{"compound": "V_O near the a-HfO₂/a-In₃GaZn₂O₈ interface", "system": "1.2 Å into the amorphous HfO2 from interface 2, total charge +2, reaction: H in the O vacancy + H on a nearby anion → the vacancy + H2", "method": "HISS + transition-state theory with a kT/h prefactor", "remark": "one path at one site in one model; an end point may not be fully relaxed; may include a change elsewhere in the stack; not checked against measurements", "log10 of the ZPE-corrected reverse rate constant in s⁻¹ at 125 °C": 9.5, "log10 of the ZPE-corrected reverse rate constant in s⁻¹ at 400 °C": 11.1}
{"compound": "Ru (0001), bare", "system": "reaction RuO4 → RuO3* + O* at a full inhibitor layer of 1,3-dimethylimidazol-2-ylidene (bound by IMe → C5H7N2* + ½ H2; 3.8 per nm²), 1.57 nm² cell, gas at 10 Pa", "method": "transition-state theory on rev-vdW-DF2//r2SCAN+rVV10", "remark": "not checked against measurements; from a constrained structure, not a true saddle; its electronic state is in doubt; the adsorbed precursor is ionized, so this holds only at about one per cell; the inhibitors move aside, over an unknown barrier; the top may be a constrained point on the way into the layer; with estimated vibrations", "log10 of the site-normalised net rate (s⁻¹) at 150 °C, parallel reactions not considered": 4.0, "log10 of the site-normalised net rate (s⁻¹) at 250 °C, parallel reactions not considered": 3.1, "log10 of the site-normalised net rate (s⁻¹) at 350 °C, parallel reactions not considered": 2.4}